When the point defect Mg$_{\mathrm{Cu}}$ in CuGaTeS (space group Cc) (growth conditions most conducive to defect formation) is calculated with r²SCAN with HSE06 band edges (remark: further charges may be stable), the E$_{form}$ at the VBM (q = +1) is 0.09 eV and the E$_{form}$ at the VBM (q = -1) is 3.27 eV.
We ran r²SCAN+rVV10 with HSE06 band edges on the point defect V$_{\mathrm{As}}$ in diarsenic triselenide (space group Pnma) (4c (0.05, 0.25, 0.17)) (remark: The perfect crystal gains by a distortion that a defect or a carrier set off in another calculation, so it is probably unstable at 0 K, and these numbers are for the undistorted form) and found that its (-3/+1) level relative to the valence band maximum is 0.59 eV and its (-3/+1) level's depth below the conduction band minimum is 0.69 eV.
We ran r²SCAN+rVV10 with HSE06 band edges on the point defect Tm$_{\mathrm{Sb}}$ in CsSbPo$_2$ (space group P2$_1$/c) (growth conditions most conducive to defect formation) and found that its E$_{form}$ at the VBM (q = +2) is 0.96 eV, its E$_{form}$ at the VBM (q = 0) is 0.81 eV, its E$_{form}$ at the VBM (q = -1) is 1.60 eV and its E$_{form}$ at the VBM (q = -2) is 2.53 eV.
We ran DFT-r2SCAN on the vanadium hemicarbide(01-11) surface (space group P-3m1) (outermost layer V, subsurface C) and found that its V surface-atom displacement along the outward normal, referenced to the slab center is -0.17 Å.
We ran DFT-r2SCAN on the Y$_3$PtAl$_3$Ge$_2$(10-10) surface (space group P-62m) (outermost layer Y, subsurface Ge) and found that its mean in-plane tensile surface stress is 1.6 N/m.
We ran DFT-r2SCAN on the point defect V$_{\mathrm{Ta}}^{×}$ in aluminum orthotantalate (space group Pbcn) (tantalum-rich environment) and found that its unrelaxed formation energy E$_f$ is 19.72 eV and its net magnetic moment change Δμ is 1 μ_B.
When the point defect C$_{\mathrm{O}}$ in delta-strontium metasilicate (2i position, fractional coordinates 0.44, 0.69, 0.86) is calculated with r²SCAN with HSE06 band edges, the (-2/-1) level relative to the valence band maximum is 3.73 eV and the (-2/-1) level's depth below the conduction band minimum is 2.47 eV.
When the (010) surface of HfAu3 (space group Pmmn) (ending in half a plane of Au over HfAu) is calculated with DFT-r2SCAN, the work function Φ is 4.65 eV.